First-principles data

[r²SCAN with a full core hole] amorphous InGaZnO_x (In/Ga/Zn molar ratio 3/2/1), O atom (neighbours Zn at 1.98 Å (which has 4 O), In at 2.11 Å (6 O), In at 2.12 Å (5 O), Zn at 2.21 Å (5 O)), defect-free, quenched sample 6, 1 eV broadening, energy scale calibrated to ZnO's measured peak (remark: not checked against measurements; a learned potential made the glass): peak cross-section of the O K-edge absorption (1st of 4 peaks) = 0.83 Mb, peak cross-section of the O K-edge absorption (2nd of 4 peaks) = 0.84 Mb, peak cross-section of the O K-edge absorption (3rd of 4 peaks) = 0.54 Mb, peak cross-section of the O K-edge absorption (4th of 4 peaks) = 0.52 Mb
[LAK with a full core hole on r²SCAN geometries] a-InGaZnO₄ at a low density of 5.53 g/cm³, O atom (neighbours Zn at 1.89 Å (which has 4 O), In at 2.06 Å (6 O), In at 2.11 Å (6 O)), defect-free, quenched sample 8, 1 eV broadening, energy scale calibrated to ZnO's measured peak (remark: not checked against measurements; a learned potential made the glass): peak cross-section of the O K-edge absorption (1st of 2 peaks) = 1.06 Mb, peak cross-section of the O K-edge absorption (2nd of 2 peaks) = 0.78 Mb
[LAK with a full core hole on r²SCAN geometries] non-crystalline Ga₂O₃, O atom (neighbours Ga at 1.81 Å (which has 4 O), Ga at 1.89 Å (5 O), Ga at 2.19 Å (5 O)), defect-free, quenched sample 6, 1 eV broadening, energy scale calibrated to ZnO's measured peak (remark: not checked against measurements; a learned potential made the glass): peak cross-section of the O K-edge absorption (1st of 3 peaks) = 0.91 Mb, peak cross-section of the O K-edge absorption (2nd of 3 peaks) = 0.69 Mb, peak cross-section of the O K-edge absorption (3rd of 3 peaks) = 0.76 Mb
[r²SCAN with half a core hole] amorphous In-Zn oxide (In:Zn = 5:1), O atom (neighbours In at 2.10 Å (which has 5 O), In at 2.12 Å (5 O), In at 2.33 Å (6 O), Zn at 2.46 Å (5 O)), defect-free, quenched sample 2, 1 eV broadening, energy scale calibrated to ZnO's measured peak (remark: not checked against measurements; a learned potential made the glass): peak cross-section of the O K-edge absorption (1st of 3 peaks) = 1.38 Mb, peak cross-section of the O K-edge absorption (2nd of 3 peaks) = 0.81 Mb, peak cross-section of the O K-edge absorption (3rd of 3 peaks) = 0.45 Mb
[r²SCAN with a full core hole] amorphous gallium zinc oxide with an atomic Ga:Zn ratio of 1:1, O atom (neighbours Zn at 1.89 Å (which has 3 O), Zn at 1.91 Å (3 O), Zn at 1.95 Å (4 O), Zn at 2.13 Å (4 O); 2.73 Å from the defect) at an O vacancy (charge +2; the missing O was bonded to 1 Ga and 2 Zn; nearest metals Ga at 2.3 Å, Zn at 2.4 Å, Zn at 2.9 Å, Ga at 2.9 Å and Ga at 3.1 Å), 1 eV broadening, energy scale calibrated to ZnO's measured peak (remark: not checked against measurements; a learned potential made the glass): peak cross-section of the O K-edge absorption (1st of 2 peaks) = 0.86 Mb, peak cross-section of the O K-edge absorption (2nd of 2 peaks) = 1.01 Mb
[LAK with a full core hole on r²SCAN geometries] amorphous InGaZnO_x (In/Ga/Zn molar ratio 5/1/3), O atom (neighbours Zn at 1.98 Å (which has 4 O), In at 2.10 Å (5 O), In at 2.26 Å (5 O), In at 2.28 Å (5 O)), defect-free, quenched sample 5, 1 eV broadening, energy scale calibrated to ZnO's measured peak (remark: not checked against measurements; a learned potential made the glass): peak cross-section of the O K-edge absorption (1st of 2 peaks) = 1.13 Mb, peak cross-section of the O K-edge absorption (2nd of 2 peaks) = 0.66 Mb
[LAK with a full core hole on r²SCAN geometries] amorphous indium gallium oxide with an atomic In:Ga ratio of 2:1, O atom (neighbours Ga at 1.93 Å (which has 4 O), In at 2.11 Å (5 O), In at 2.28 Å (6 O), In at 2.44 Å (6 O)), defect-free, quenched sample 6, 1 eV broadening, energy scale calibrated to ZnO's measured peak (remark: not checked against measurements; a learned potential made the glass): peak cross-section of the O K-edge absorption (1st of 2 peaks) = 1.45 Mb, peak cross-section of the O K-edge absorption (2nd of 2 peaks) = 0.59 Mb
[LAK with a full core hole on r²SCAN geometries] amorphous Ga-Zn oxide (Ga:Zn = 2:1), O atom (neighbours Ga at 1.84 Å (which has 4 O), Ga at 1.94 Å (5 O), Zn at 2.03 Å (5 O), Zn at 2.15 Å (5 O)), defect-free, quenched sample 2, 1 eV broadening, energy scale calibrated to ZnO's measured peak (remark: not checked against measurements; a learned potential made the glass): peak cross-section of the O K-edge absorption (1st of 3 peaks) = 1.16 Mb, peak cross-section of the O K-edge absorption (2nd of 3 peaks) = 0.85 Mb, peak cross-section of the O K-edge absorption (3rd of 3 peaks) = 0.68 Mb
[r²SCAN with a full core hole] amorphous InGaZnO_x (In/Ga/Zn molar ratio 2/3/1), O atom (neighbours Ga at 1.83 Å (which has 4 O), Ga at 1.99 Å (5 O), In at 2.18 Å (6 O)), defect-free, quenched sample 7, 1 eV broadening, energy scale calibrated to ZnO's measured peak (remark: not checked against measurements; a learned potential made the glass): peak cross-section of the O K-edge absorption (1st of 4 peaks) = 0.87 Mb, peak cross-section of the O K-edge absorption (2nd of 4 peaks) = 0.86 Mb, peak cross-section of the O K-edge absorption (3rd of 4 peaks) = 0.89 Mb, peak cross-section of the O K-edge absorption (4th of 4 peaks) = 0.38 Mb
[r²SCAN with a full core hole] amorphous indium zinc oxide with an atomic In:Zn ratio of 1:2, O atom (neighbours Zn at 1.91 Å (which has 4 O), Zn at 2.00 Å (5 O), In at 2.11 Å (6 O), Zn at 2.40 Å (5 O)), defect-free, quenched sample 3, 1 eV broadening, energy scale calibrated to ZnO's measured peak (remark: not checked against measurements; a learned potential made the glass): peak cross-section of the O K-edge absorption (1st of 2 peaks) = 1.04 Mb, peak cross-section of the O K-edge absorption (2nd of 2 peaks) = 0.91 Mb
[LAK with a full core hole on r²SCAN geometries] amorphous In-Zn oxide (In:Zn = 1:5), O atom (neighbours Zn at 1.94 Å (which has 4 O), Zn at 2.04 Å (4 O), Zn at 2.05 Å (5 O), In at 2.06 Å (5 O)), defect-free, quenched sample 4, 1 eV broadening, energy scale calibrated to ZnO's measured peak (remark: not checked against measurements; a learned potential made the glass): peak cross-section of the O K-edge absorption (1st of 2 peaks) = 1.02 Mb, peak cross-section of the O K-edge absorption (2nd of 2 peaks) = 0.66 Mb
[LAK with a full core hole on r²SCAN geometries] amorphous indium gallium oxide with an atomic In:Ga ratio of 1:5, O atom (neighbours Ga at 1.83 Å (which has 5 O), Ga at 1.89 Å (4 O), Ga at 1.99 Å (6 O)), defect-free, quenched sample 2, 1 eV broadening, energy scale calibrated to ZnO's measured peak (remark: not checked against measurements; a learned potential made the glass): peak cross-section of the O K-edge absorption (1st of 3 peaks) = 1.28 Mb, peak cross-section of the O K-edge absorption (2nd of 3 peaks) = 0.74 Mb, peak cross-section of the O K-edge absorption (3rd of 3 peaks) = 0.45 Mb
[r²SCAN with a full core hole] amorphous InGaZnO_x (In/Ga/Zn molar ratio 1/2/1), O atom (neighbours Ga at 1.85 Å (which has 4 O), Ga at 1.95 Å (4 O), Ga at 1.97 Å (4 O); 2.09 Å from the defect) at an O vacancy (charge +2; the missing O was bonded to 2 Ga and 1 Zn; nearest metals Ga at 1.9 Å, Zn at 2.3 Å, Ga at 2.6 Å, Zn at 3.2 Å and Zn at 3.2 Å), 1 eV broadening, energy scale calibrated to ZnO's measured peak (remark: not checked against measurements; a learned potential made the glass): peak cross-section of the O K-edge absorption (1st of 3 peaks) = 1.22 Mb, peak cross-section of the O K-edge absorption (2nd of 3 peaks) = 0.84 Mb, peak cross-section of the O K-edge absorption (3rd of 3 peaks) = 0.59 Mb
[r²SCAN with a full core hole] amorphous In-Ga oxide (In:Ga = 3:1), O atom (neighbours In at 2.03 Å (which has 4 O), In at 2.11 Å (5 O), In at 2.13 Å (6 O); 3.08 Å from the defect) at an O vacancy (charge +2; the missing O was bonded to 2 In and 1 Ga; nearest metals Ga at 2.0 Å, In at 2.5 Å, In at 3.0 Å, In at 3.2 Å and Ga at 3.4 Å), 1 eV broadening, energy scale calibrated to ZnO's measured peak (remark: not checked against measurements; a learned potential made the glass; includes a lasting rearrangement of the glass): peak cross-section of the O K-edge absorption (1st of 4 peaks) = 0.74 Mb, peak cross-section of the O K-edge absorption (2nd of 4 peaks) = 0.80 Mb, peak cross-section of the O K-edge absorption (3rd of 4 peaks) = 0.78 Mb, peak cross-section of the O K-edge absorption (4th of 4 peaks) = 0.37 Mb
[r²SCAN with a full core hole] amorphous In-Ga-Zn oxide (In:Ga:Zn = 2:1:3), O atom (neighbours Ga at 1.88 Å (which has 5 O), Zn at 2.02 Å (5 O), In at 2.21 Å (6 O), In at 2.38 Å (4 O); 3.44 Å from the defect) at an O vacancy (charge 0; the missing O was bonded to 1 In, 1 Ga and 2 Zn; nearest metals Zn at 1.7 Å, In at 1.7 Å, Ga at 2.0 Å, Zn at 2.4 Å and Zn at 3.5 Å), 1 eV broadening, energy scale calibrated to ZnO's measured peak (remark: not checked against measurements; a learned potential made the glass; it may ionize in a larger cell; includes a lasting rearrangement of the glass): peak cross-section of the O K-edge absorption (1st of 3 peaks) = 1.17 Mb, peak cross-section of the O K-edge absorption (2nd of 3 peaks) = 0.95 Mb, peak cross-section of the O K-edge absorption (3rd of 3 peaks) = 0.38 Mb
[r²SCAN with a full core hole] amorphous InGaZnO_x (In/Ga/Zn molar ratio 1/4/1), O atom (neighbours Ga at 1.93 Å (which has 4 O), Ga at 1.94 Å (4 O), In at 2.33 Å (5 O), In at 2.41 Å (5 O); 2.8 Å from the defect) at an O vacancy (charge +2; the missing O was bonded to 3 Ga; nearest metals Ga at 1.7 Å, Ga at 2.3 Å, Ga at 2.3 Å, Ga at 3.4 Å and Ga at 3.6 Å), 1 eV broadening, energy scale calibrated to ZnO's measured peak (remark: not checked against measurements; a learned potential made the glass): peak cross-section of the O K-edge absorption (1st of 3 peaks) = 1.46 Mb, peak cross-section of the O K-edge absorption (2nd of 3 peaks) = 0.64 Mb, peak cross-section of the O K-edge absorption (3rd of 3 peaks) = 0.37 Mb